Computed values

1. InAl3P4 (P-43m), Pt on Al's site, an ordered alloy: r2SCAN with HSE06 band edges (remark: spin-orbit coupling matters here, and is left out; less sure for a partly filled d or f shell; a charge may not be stable; the host's gap may be too narrow) (1+/2+) defect level above the top of the valence band 0.10 eV, (1+/2+) defect level below the bottom of the conduction band 2.30 eV
2. wurtzite GaN, F–S defect pair (F_N–S_N), net spin 1 μB at charge +2 and 0 μB at charge +1: hybrid DFT (HSE06) (remark: one charge is never the lowest (negative U); the pair isn't bound at some charges) (1+/2+) defect level above the top of the valence band 1.56 eV, (1+/2+) defect level below the bottom of the conduction band 1.65 eV
3. monoclinic HfO2 (P21/c), La on Hf's site next to interstitial Cu, net spin 0 μB at charge +2 and 1 μB at charge +1, in a metastable form at charge +1: DD-r2SCAN (1+/2+) defect level above the top of the valence band 1.29 eV, (1+/2+) defect level below the bottom of the conduction band 5.29 eV
4. ordered Mg₀.₅Zn₀.₅Se (P4̄m2), B at an interstitial site (Bᵢ), an ordered alloy: DD-RSH-CAM (remark: a lower state may be missing; this method missed its lab check) (1+/3+) defect level above the top of the valence band 1.62 eV, (1+/3+) defect level below the bottom of the conduction band 2.13 eV, (0/1+) defect level above the top of the valence band 2.66 eV, (0/1+) defect level below the bottom of the conduction band 1.09 eV, (1-/0) defect level above the top of the valence band 2.99 eV, (1-/0) defect level below the bottom of the conduction band 0.76 eV
5. zircon (ZrSiO₄), substitutional B impurity at the O site (B_O): hybrid DFT (HSE06) (remark: the carriers may be the host's own; a charge may not be stable; the host's gap may be too narrow) (3-/2-) defect level above the top of the valence band 5.83 eV, (3-/2-) defect level below the bottom of the conduction band 0.63 eV
6. rutile TiO2 (P42/mnm), Fe on Ti's site, net spin 4 μB at charge 0 and 5 μB at charge -1: DFT (r2SCAN) (remark: depends on the cell's size; this method missed its lab check) (1-/0) defect level above the top of the valence band 0.59 eV, (1-/0) defect level below the bottom of the conduction band 1.63 eV
7. ordered Hf₀.₅Zr₀.₅O₂ (P2₁), substitutional Ag impurity at the Hf site (Ag_Hf), an ordered alloy: hybrid DFT (HSE06) (remark: less sure for a partly filled d or f shell; the host's gap may be too narrow) (0/1+) defect level above the top of the valence band 0.60 eV, (0/1+) defect level below the bottom of the conduction band 5.13 eV, (1-/0) defect level above the top of the valence band 1.10 eV, (1-/0) defect level below the bottom of the conduction band 4.63 eV, (2-/1-) defect level above the top of the valence band 1.77 eV, (2-/1-) defect level below the bottom of the conduction band 3.97 eV
8. zinc-blende GaAs (F4̄3m), Mg–H defect pair (Mg_Ga–Hᵢ), in its lowest form at each charge: DD-r2SCAN (remark: the pair may not be bound) (2-/0) defect level above the top of the valence band 1.26 eV, ∂(ε(0/-2) − E_VBM)/∂P -18 meV/GPa, d[EC − ε(0/-2)]/dP 131 meV/GPa
9. cassiterite (SnO₂), substitutional Cr impurity at the Sn site (Cr_Sn), net spin 2 μB at charge 0 and 3 μB at charge -1: DD-r2SCAN (1-/0) defect level above the top of the valence band 1.82 eV, (1-/0) defect level below the bottom of the conduction band 2.17 eV
10. α-quartz SiO2 (P3221), Ga on Si's site next to interstitial H, in its lowest form at each charge: hybrid DFT (HSE06) (remark: the pair may not be bound; not checked against measurements) (2-/0) defect level above the top of the valence band 6.49 eV, ∂(ε(0/-2) − E_VBM)/∂P 34 meV/GPa, d[EC − ε(0/-2)]/dP 71 meV/GPa
11. α-Sb₂Te₃, W at an interstitial site (Wᵢ): hybrid DFT (HSE06) (remark: an unsure finite-size correction; a lower state may be missing; spin-orbit coupling matters here, and is left out; less sure for a partly filled d or f shell; a charge may not be stable; this method missed its lab check) (0/2+) defect level above the top of the valence band 0.13 eV, (0/2+) defect level below the bottom of the conduction band 0.34 eV
12. beta-Si₃N₄, O–vacancy defect pair (O_N–v_N), on the N site with 3 Si neighbours at a mean 1.73 Å and the N site with 3 Si neighbours at a mean 1.74 Å, net spin 0 μB at charge -2 and 1 μB at charge -3: hybrid DFT (HSE06) (3-/2-) defect level above the top of the valence band 5.12 eV, (3-/2-) defect level below the bottom of the conduction band 0.64 eV